crystal  system  theory  remark  interlayer shear mode (SM) frequency for rigid layers [cm^-1]  layer-breathing phonon frequency with the layers treated as rigid [cm^-1]
an antiparallel bilayer of GaSe-type InTe in AbbA BaaB stacking  sites lettered from the bottom, anions in capitals  optB86b-vdW  not checked against measurements  11.3  21.0
a bilayer of SnSSe (Se-Sn-S from the bottom) on SnSSe (S-Sn-Se from the bottom) in AbC BcA stacking  sites lettered from the bottom, anions in capitals  optB86b-vdW  not checked against measurements  13.8  28.0
a parallel bilayer of Bi2Se3 in AbCaB CaBcA stacking  sites lettered from the bottom, anions in capitals  optB86b-vdW  not checked against measurements  14.7  19.2
bilayer of PtSSe (Se-Pt-S from the bottom) on PtSSe (S-Pt-Se from the bottom) in AbC AbC stacking  stacking notation starts at the bottom, capitals mark anions  rev-vdW-DF2  not checked against measurements  21.1  22.7